Calculated properties

Compound, Symmetry, Case, observed, Theory, Remark, Result
CoGa3Ni2Zr3, P-62m, -, -, r2SCAN, -, mean density of states in a window of roughly ±0.2 eV centred on E_F 0.608 states/eV per atom
Rb2AcBiS4, P2/m, at 4 GPa, -, r2SCAN, without LO-TO splitting, maximum zone-center phonon frequency (no LO-TO splitting) 276 cm-1
La4P3Se, I4/mmm, -, -, optB86b-vdW, -, E_form -1.79 eV atom⁻¹
MgO3Sn, P2_1/m, -1.6% uniaxial strain along [010], "MgO3Sn (phase not stated): optical gap 3.38 eV (film, direct allowed, spray-deposited from 1:1 Mg:Sn solution, annealed at 500 C, Tauc plot)", GLLB-SC, -, theoretical band gap 5.28 eV
Al2COSc6, Fm-3m, -, -, r2SCAN, -, electron-phonon coupling parameter 0.200; electron mean free path at 300 K 8.089 nm
BeTe, P-3m1, -, "BeTe (zinc blende, F-43m): smallest direct gap 4.1 eV (300 K, optical reflection)", DD-RSH-CAM, -, theoretical minimum direct energy gap 3.572 eV
As2Ga2In5P5, R3m, at 2 GPa, -, DD-RSH-CAM, -, theoretical minimum direct energy gap 1.030 eV
GaIn2SeTe2, P-3m1, +3% biaxial strain in the (11-20) plane, -, r2SCAN, -, V/N 27.8 A^3/atom
CoRh2Zn, P4/mmm, -, -, PBEsol, -, density 10.71 g/cc; mean NN distance 2.553 Å; unit-cell parameter a 4.229 Å; c 2.861 Å; ⟨d⟩ from the Co site to its 12 NNs 2.677 Å
CuInS2, P3m1, -, CuInS2 (I-42d): band gap 1.55 eV (bulk), sX-LDA, -, theoretical band gap 0.00 eV
NbO3Sr, R-3c, -, -, PBEsol+DMFT, -, maximum dynamically screened moment of a d shell in the paramagnetic state 0.166 Bohr magnetons; largest instantaneous d-electron local moment 1.494 Bohr magnetons; quasiparticle mass enhancement 1.223
B2O6PbSn, R-3, +1% uniaxial strain along [0001], -, LAK, -, V/N 12.5 A^3/atom
CsKO2Pd, C2/m, -, -, TPSS, doubtful: it includes the strain energy of another functional's geometry, E_form -0.94 eV atom⁻¹
w-AsB, -, -, "AsB (F-43m): smallest direct gap 4.12 eV (298 K, ellipsometry)", HSE06, -, theoretical minimum direct energy gap 3.020 eV
BaCd2O3, Immm, -, -, PBEsol, doubtful, average electronic part of the relative permittivity 5.975; directionally averaged long-wavelength refractive index 2.444
Ta4NiIr7, C2/m, +2% biaxial strain in the (001) plane, -, HSE06, -, lowest optical phonon frequency at Γ (imaginary shown as negative) 43.55 cm-1
CdRhRuSn, F-43m, -, -, PET-OMat-S (machine-learned potential), -, lowest optical phonon frequency at Γ (imaginary shown as negative) 145.8 cm-1
Au3Se2TaTe2, Cmm2, -, -, HSE06, -, theoretical minimum direct energy gap 2.037 eV; hole effective mass m_h* harmonically averaged over directions 0.350 m_e
ordered Ta0.5Nb0.5Co3Al2, I4/mmm, -1.5% biaxial strain in the (001) plane, -, r2SCAN+rVV10, -, mean density of states in a window of roughly ±0.4 eV centred on E_F 0.454 states/eV per atom; energy relative to the unstrained structure 6.951 meV/atom; average in-plane stress (σ_xx + σ_yy)/2 (tensile > 0) -6.069 GPa
Nb2CN, Pmma, -, -, r2SCAN, -, E_form -0.96 eV atom⁻¹
Al3Ru4Si, Pmmm, -, -, HSE06, -, V/N 12.8 A^3/atom
BiLi3Nb2O9, P-3m1, -, -, PBEsol, -, theoretical band gap 1.46 eV
GePtTa, P2_1/m, -, -, r2SCAN, -, θ_D from elastic constants 290.0 K
Ti4MoWC4, Pm, +0.75% biaxial strain in the (001) plane, -, mBEEF, -, theoretical band gap 0.00 eV